{"formula": "MgCd2Te3", "sg": "Cc", "xc": "hybrid DFT (HSE06)", "hole effective mass (harmonic mean over directions) [mₑ]": 0.299}
{"formula": "ZrSn4S10", "sg": "C2/m", "xc": "EV93", "hole effective mass (harmonic mean over directions) [mₑ]": 0.811}
{"formula": "Ti4Ru6Bi2SbAs", "sg": "Cm", "xc": "DFT (r2SCAN)", "hole effective mass (harmonic mean over directions) [mₑ]": 0.522, "E_mix (ref. Ti2Ru3BiSb and Ti2Ru3BiAs, both R3m) [meV per atom]": 3.804}
{"formula": "RbTlIn2Cl4", "sg": "P2/m", "xc": "hybrid DFT (HSE06)", "remark": "doubtful", "hole effective mass (harmonic mean over directions) [mₑ]": 0.456}
{"formula": "Mg2TiO4", "sg": "P-1", "xc": "AM05", "hole effective mass (harmonic mean over directions) [mₑ]": 0.914}
{"formula": "Ba3Sr3Ta2N6", "sg": "Pm", "xc": "SG4", "remark": "doubtful", "hole effective mass (harmonic mean over directions) [mₑ]": 1.292}
{"formula": "ZrSSe", "sg": "Pmn2_1", "case": "isolated sheet, 5-layer stack", "xc": "r²SCAN+D3(BJ)-ATM", "hole effective mass (harmonic mean over directions) [mₑ]": 0.239}
{"formula": "CsKNa2Se2", "sg": "P4mm", "xc": "vdW-DF3-opt2", "hole effective mass (harmonic mean over directions) [mₑ]": 1.124}